First-principles data

| crystal | space group | case | theory | remark | result |
|---|---|---|---|---|---|
| Zr | #194 | N_i migration, direction of lowest diffusivity, approximately isotropic | PBEsol + harmonic transition-state theory on rescaled r2SCAN geometries and vibrations | the same calculation in r2SCAN missed its lab check on diffusivities | log₁₀ D (D in m²/s) at 100 °C -39.3; log₁₀ D (D in m²/s) at 400 °C -24.4; log₁₀ D (D in m²/s) at 800 °C -17.6; diffusion activation energy Q (from the slope of the Arrhenius plot at 400 °C) 2.46 eV; base-10 logarithm of the Arrhenius prefactor for diffusion in m²/s at 400 °C -6.0 |
| a-Si2N2O (NH2: 1.7 nm⁻², OH: 3.4 nm⁻², NH: 3.4 nm⁻²) | - | reaction N-H* + Hf(NEtMe)4 → N-Hf(NEtMe)3* + HNEtMe (Hf(NEtMe)4 = tetrakis(ethylmethylamido)hafnium), 1.18 nm² supercell, gas pressure 10 Pa | transition-state theory on ωB97M-V//r2SCAN+rVV10 | r2SCAN+rVV10 missed its lab check on sticking probabilities; crowded by its periodic images; its edge-sharing tetrahedra may be unusually reactive; one patch of a glass that a learned potential made; the slab has a lower form; with estimated vibrations | log10 k_fwd (k_fwd in s⁻¹, adsorbed reactant) at 250 °C 4.5 |
| HfSiO4 | #141 | H_i, ground-state configuration in each charge state | HSE06 hybrid DFT | not checked against measurements | Fermi level above EV at which the stable charge state changes between +1 and -1, for a hydrostatic volume change of -1.5% 4.774 eV; Fermi level above EV at which the stable charge state changes between +1 and -1, for a hydrostatic volume change of +1.5% 4.753 eV; ε(+1/-1) − E_VBM at -2% biaxial (001) strain 4.705 eV; ε(+1/-1) − E_VBM at +2% biaxial (001) strain 4.809 eV; Fermi level above EV at which the stable charge state changes between +1 and -1, for the lowest-energy defect orientation at -1% strain under uniaxial stress along [100] 4.755 eV; Fermi level above EV at which the stable charge state changes between +1 and -1, for the lowest-energy defect orientation at +1% strain under uniaxial stress along [100] 4.782 eV |
| gas-phase dissociative ionization e⁻ + SeH(vinyl) → Se(vinyl) + H⁺ + 2 e⁻ | - | - | CCSD(T)//ωB97X-D3(BJ) | not checked against measurements | thermodynamic threshold (T = 0 K) 16.71 eV |
| intermediate of the gas-phase reaction Hf(N(CH3)2)3Cp + HOSiH2OSiH2OH → Hf(OSiH2OSiH2OH)(N(CH3)2)3 + CpH | - | singlet, whose only reacting bonds are the old H-O and the new Hf-O and the new H-C, off the path; path: proton relay through the neighboring OH; second reactant: a molecular model of a pair of neighbouring silanols; surface modeled: silica | ωB97X-D3(BJ) | - | hafnium–oxygen distance for the bond that the reaction forms 2.41 Å; MBO(Hf–O) for the bond formed during the reaction 0.28; hydrogen–carbon distance for the bond that the reaction forms 1.11 Å; MBO(H–C) for the bond formed during the reaction 0.90; hydrogen–oxygen distance for the bond that the reaction forms 3.17 Å; MBO(H–O) for the bond formed during the reaction 0.00 |
| GaAs | #216 | As_Ga at the Ga core of the vacancy-type Frank partial dislocation, partial with b = 1/3⟨111⟩ bounding a (111) stacking fault, ξ ∥ ⟨110⟩, lowest-energy core of those found, 1 defect per 16.0 Å of line length | HSE06 on r2SCAN geometries | the same calculation in r2SCAN missed its lab check in Si | defect–dislocation interaction energy at EF = Eg/2 above the VBM, attraction counted as positive, charge 0 at the core and +1 in bulk 1.94 eV; dislocation binding energy of the defect with charge +2, positive if attractive 1.39 eV; dislocation binding energy of the defect with charge 0, positive if attractive 2.11 eV |
| HfO2(-111) (monoclinic, hydroxylated, 2.3 terminal OH nm⁻² + 2.3 bridging OH nm⁻²) | - | F atom (in FN; bonded to N) of reacted NF3 (split into FN (on O) and 2 × F (on Hf)), surface coverage 0.76 nm⁻² | HSE06 ΔSCF on r2SCAN+rVV10 geometries | its lab check passed, but had no case like this; other products may be lower; less sure, as electrons probably drifted into a level that the hole pulls down | F 1s XPS binding energy referred to the vacuum level of the surface before adsorption and calibrated to a single measured peak 690.87 eV |
| Al-doped HfO2/SiO2 on Si(001) | - | mean line of the regular O atoms inside the amorphous SiO2 on the channel's upper face in a stack | PBEsol ΔSCF on HSE06 geometries | one small model of the interface | E_VBM(Si) − ECL(O 1s), calibrated to one experimental line 532.38 eV |
| 4H-SiC(0001), with one OH on each top Si atom | - | reaction O-H* + SiMe3(NMe2) → O-SiMe3* + HNMe2 (first ligand exchange), 0.98 nm² surface cell | RPBE//r2SCAN+rVV10 | r2SCAN+rVV10 missed its lab check on barriers; on the hexagonally stacked one of this polytype's two terraces | ΔE‡ (from the adsorbed state) 2.45 eV; TS energy vs. separated reactants 2.86 eV; reverse reaction barrier relative to the adsorbed product state 2.35 eV; overall activation energy, largest rise from any state to a later one, with desorption included 2.86 eV |
| the gas-phase dissociative ionization e⁻ + BCl2(AsH3) → BCl2 + AsH3⁺ + 2 e⁻ | - | - | B2GP-PLYP-D3(BJ)//ωB97X-D3(BJ) | not checked against measurements | thermodynamic threshold (T = 0 K) 10.08 eV |
| boundary between matrix and twin for (312) twinning in C11b-phase MoSi2 | - | - | r2SCAN meta-GGA | not checked against measurements | γGB 2.156 J/m2; grain boundary expansion (excess volume per unit area) 0.32 Å |
| a-SiO2 functionalized with OH at 4.1 groups/nm² | - | surface Si atom (bonded to 4 O, and to N of the adsorbate; 1.4 Å below the adsorbate-free surface's top heavy atom) beside intact adsorbed Zr(NMe2)4, surface coverage 0.69 nm⁻² | r2SCAN ΔSCF on r2SCAN+rVV10 geometries | its lab check passed, but had no case like this; one small patch, and a learned potential made the glass; the surface is metastable, as it has a lower form; at best metastable, as a reacted form is lower | Si 2p3/2 XPS binding energy referred to the vacuum level of the surface before adsorption and calibrated to a single measured peak 108.21 eV; Si 2p3/2 core-level shift with respect to the substrate line -0.65 eV; initial-state term of ΔEB(Si 2p3/2) relative to the substrate line -0.22 eV; ΔBE_final(Si 2p3/2) vs. substrate peak -0.43 eV |